H* transfer to an acac ligand of Rh(acac)2* giving Rh(acac)* + Hacac* on Rh(111), Hacac: acetylacetone (enol), acac: acetylacetonate by harmonic transition-state theory on RPBE//rev-vdW-DF2 (remark: only an estimate, as no saddle converged) -> log10 k_fwd (s⁻¹ per site, unit coverages) at 200 °C 2.4, log10 k_fwd (s⁻¹ per site, unit coverages) at 300 °C 4.7, log10 k_fwd (s⁻¹ per site, unit coverages) at 400 °C 6.4, log10 kb (s⁻¹ per site, unit coverages) at 300 °C 6.8
the reaction Mo((CH3)3CN)2Cl2* → Mo(CH3C(CH2)(CH3)N)((CH3)3CN)Cl2* + H* on Mo(110) precovered with 6.8 N per nm², 1.75 nm² cell by harmonic transition-state theory on r2SCAN+rVV10//rev-vdW-DF2 (remark: the same calculation in rev-vdW-DF2 missed its lab check on clean surfaces' barriers; the surface itself rearranges; the layer rearranges into a higher form than its reference, and a lower one may exist; it may split as it lands) -> log10 of the forward rate constant in s⁻¹ at 200 °C 1.9, log10 of the forward rate constant in s⁻¹ at 300 °C 3.8, log10 of the forward rate constant in s⁻¹ at 400 °C 5.1
NH* + * → H* + N* on Ru(0001), with * a surface site by harmonic transition-state theory on optB88-vdW//rev-vdW-DF2 (remark: the same calculation in rev-vdW-DF2 missed its lab check on barriers) -> log10 of the forward rate constant in s⁻¹ at 200 °C 2.9, log10 of the forward rate constant in s⁻¹ at 300 °C 4.7, log10 of the forward rate constant in s⁻¹ at 400 °C 6.0, log10 kb (s⁻¹ per site, unit coverages) at 300 °C 2.5
surface reaction CH₂CH(ads) + O(ads) → C₂H₂(ads) + OH(ads) on Ir(211) by harmonic transition-state theory on RPBE//rev-vdW-DF2 -> log10 k_fwd (s⁻¹ per site, unit coverages) at 200 °C -10.5, log10 k_fwd (s⁻¹ per site, unit coverages) at 300 °C -6.5, log10 k_fwd (s⁻¹ per site, unit coverages) at 400 °C -3.7, log10 kb (s⁻¹ per site, unit coverages) at 300 °C -4.5